An ultrathin sheet of Al₄O₂SeTe was studied in PBEsol+D3(BJ) (remark: doubtful), where its vacuum work function equals 4.1 eV. In-site Mg (Mg_In) in ordered In₀.₅Al₀.₅Sb [R3m, rhombohedral] (1/7 substitution) was studied in GGA-PBE (remark: doubtful), where its substitution energy equals 0.0 eV. Li4Cd2SiGeO8 [Pm] was studied in MACE-MPA-0 (machine-learned potential), where its arithmetic mean of the Voigt and Reuss shear moduli equals 38.23 GPa, its Young's modulus (Voigt–Reuss–Hill average) equals 98.85 GPa, its highest Gamma-point phonon wavenumber of the calculated cell equals 844.1 cm^-1 and its E_mix (ref. Li₂CdGeO₄ and Li₂CdSiO₄, both Pmn21) equals 1.072 meV atom⁻¹. ordered Zr₀.₅Ti₀.₅VCo₂Si₂ [Pm, monoclinic] was studied in GGA-PBE, where its average volume per atom equals 13 Å3/atom. An ultrathin sheet of S₃Ti [P2₁/m, monoclinic] (number of layers: 2) was studied in MACE-MPA-0+D3(BJ) (machine-learned potential) (remark: doubtful), where its cleavage energy equals 0.6 J m-2. Within GGA-PBE, Hf3TiO8 [P-43m] is found to have a ρ of 9.067 g/cm^3, an average distance from each atom to its closest neighbor of 2.004 Å, a lattice parameter a of 5.069 Å and a mean nearest-neighbour (NN) distance of hafnium for a coordination number of 8 of 2.211 Å. Within PBE+rVV10L, a neutral Sb vacancy (site 3 of 3) in In2Ga2AsSb3 [P1] (32-atom cell) is found to have a theoretical gap between the highest occupied and lowest unoccupied levels of 0.000 eV. Within GGA-PBEsol, the (1 0 1) ordered Hf₀.₂Zr₀.₈O₂ surface [I4/m, tetragonal] (film 8.5 angstroms in thickness) is found to have an E_surf of 1.2 J m-2. the (0 0 1) perovskite CdO₃Sn surface (film 5.6 angstroms in thickness) was studied in GGA-PBE, where its electron affinity equals 5.4 eV. Within PET-OMat-S (machine-learned potential), Si-site Sn (Sn_Si) (next to 5 Si, 1 Ta and 4 W) in Si₈TaW₃ [Cmmm, orthorhombic] (1/24 substitution) is found to have a substitution energy of 2.0 eV. InAl5As6 [P-3m1] was studied in GGA-PBE, where its DOS within ~0.4 eV of EF equals 0.301 states/eV per atom. A neutral Th-site vacancy (V_Th) in alpha-O₄SiTh (36-atom supercell, referenced to the pure elements) was studied in MACE-MPA-0+D3(BJ) (machine-learned potential), where its formation enthalpy equals 19.0 eV. Within GGA-PBEsol, Al4B2O [Cm] is found to have a theoretical band-gap energy of 0.0 eV. Within HSE06@PBE, the (1 0 0) orthorhombic N₂SiZn surface (film 5.2 angstroms in thickness) is found to have an ionisation energy of 6.5 eV. the (1 0 0) CSi₅ surface [I4̄m2, tetragonal] (hydrogen-terminated film, 3.6 Å thick) was studied in r²SCAN, where its ionisation energy equals 4.5 eV. An ultrathin sheet of β-GaS (number of layers: 2) was studied in r2SCAN+D4, where its electron affinity equals 3.8 eV. Experiment gives Cs2O (R-3m) a = 4.25, c = 18.967 Å (anti-CdCl2 type) and a density of 4.65 g/cm³. anti-CdCl2-type Cs₂O [R3̄m, rhombohedral] was studied in r²SCAN, where its lattice parameter a equals 4.204 Å, its lattice parameter c equals 20.22 Å, its ρ equals 4.536 g/cm^3, its average distance from each atom to its closest neighbor equals 2.861 Å and its shortest interatomic distance d_min equals 2.861 Å. Hg substituting for Al (next to 3 As and 1 P) in GaAl2P2As [P3m1] (1 in 8) was studied in HSE, where its theoretical largest energy gap near the Fermi level equals 1.411 eV and its theoretical gap between the highest occupied and lowest unoccupied levels equals 0.000 eV. Within PET-OMAD-S (machine-learned potential), the (1 1 0) GeO₄Zn₂ surface [I4̄2d, tetragonal] (film 10.1 angstroms in thickness) is found to have an E_surf of 0.9 J m-2. the (0 0 1) ordered RuSbTe₀.₅S₀.₅ surface [P2₁, monoclinic] (film 18.0 angstroms in thickness) was studied in GGA-PBEsol (remark: doubtful: it includes the strain energy of another functional's geometry), where its E_surf equals 1.7 J m-2. Within revPBE, an ultrathin sheet of ordered W₀.₅Mo₀.₅Se₂ [Pmmn, orthorhombic] (1-layer-thick film) is found to have an ionisation energy of 5.1 eV. Within GGA-PBEsol, an ultrathin sheet of Bi₅SbSe₉ is found to have an E_f of -0.3 eV per atom. Within SevenNet-l3i5+D3(BJ) (machine-learned potential), a neutral Sb-site vacancy (V_Sb) in Al₃AsPSb [Cm, monoclinic] (36-atom supercell, referenced to the pure elements) is found to have a formation enthalpy of 2.7 eV. An ultrathin sheet of NbS₄Sn [C2/m, monoclinic] (1-layer-thick film) was studied in DFT-LDA, where its vacuum work function equals 5.9 eV.